Computed values

LAK on r²SCAN geometries run on non-crystalline InGaZnO4 formed by cooling at 270 kelvin per picosecond, Zn atom (bonded to 4 O; 3.93 Å from the defect) at interstitial H (charge -1; as a hydroxyl; nearest metals Zn at 2.6 Å, In at 2.6 Å, In at 2.7 Å, Ga at 3.0 Å and In at 3.4 Å) (remark: such values missed their lab check; a learned potential made the glass; metals trap two of the electrons, and in HSE06 such forms are almost never as stable as charge +1) finished: ⁶⁷Zn quadrupolar coupling constant C_Q = 43.9 MHz